DFT results

Ba2BiTaO6 [R-3] by hybrid DFT (HSE06) (remark: doubtful: the cell's symmetry or starting geometry may have kept it from a lower structure) -> electron effective mass 0.49 m₀
MgK2SiTeSe3 [Cm] by hybrid DFT (HSE06) -> electron effective mass 0.46 m₀
LiSr2AuO4 [P4/mmm], (001)-plane biaxial strain: +2%, cell clamped out of plane by mBJ -> electron effective mass 1.30 m₀
In2O3 [C2/m] by DFT (r2SCAN) -> electron effective mass 0.16 m₀ [measured: In2O3 (cubic, Ia-3): electron mass 0.3 m_e]
C6H9N5Pd [P-1] by r2SCAN+D3(BJ) (remark: doubtful) -> electron effective mass 5.24 m₀
Cd2Sn2SiO8 [C2/m], at 10 GPa by DFT (PBEsol) (remark: doubtful: the cells may differ in a second way, such as a distortion that only some of them made, so their differences needn't come from the stated change) -> electron effective mass 0.21 m₀
CsRbPdC2 [P3m1] by r2SCAN+rVV10 -> electron effective mass 0.53 m₀
Rb2ZnF2I2 [I4/mmm] by DFT (r2SCAN) -> electron effective mass 0.43 m₀
Co8P8Te5Se3 [P1], biaxial ε∥ = -1%, (001) plane by hybrid DFT (HSE06) -> electron effective mass 1.08 m₀
PbSnS2 [Amm2], -1% biaxial strain in the (001) plane by rSCAN -> electron effective mass 0.22 m₀
C6H4BrNO [P2_1/c] by DFT (LDA) (remark: doubtful) -> electron effective mass 7.40 m₀
C4H5BrN2O [P-1], at 1 GPa by HSE12+SOC (remark: doubtful) -> electron effective mass 3.06 m₀
RbNiO6I [P312], at 4.5 GPa by PBEsol+U -> electron effective mass 2.47 m₀
Mg2TaN3 [C2/c], uniaxially strained by -0.75% along [010] by DFT (LDA) -> electron effective mass 0.58 m₀
GeF4 [C2/c] by mBEEF -> electron effective mass 0.76 m₀
Na2PtS2 [Immm] by WC (remark: doubtful) -> electron effective mass 0.40 m₀
PbMg2SeTe2 [Cm], in the unit cell of PbCd2SeTe2 by GLLB-SC -> electron effective mass 0.70 m₀
YLiO2 [P6_3/mmc] by DFT (PBEsol) -> electron effective mass 0.50 m₀
Cu2SO3 [P2_1/c] by DFT (r2SCAN) -> electron effective mass 1.89 m₀
BaCaMg4As4 [Cmme] by DFT (r2SCAN) -> electron effective mass 0.28 m₀
Ba2Y2O5 [P2_1/c] by DFT (r2SCAN) -> electron effective mass 0.51 m₀
C5FeO5 [C2/c] by r2SCAN+rVV10 -> electron effective mass 3.68 m₀
Cd3MgSe4 [R3m] by SCAN -> electron effective mass 0.12 m₀
UO2Cl2 [R-3m] by DFT (LDA) (remark: doubtful) -> electron effective mass 5.97 m₀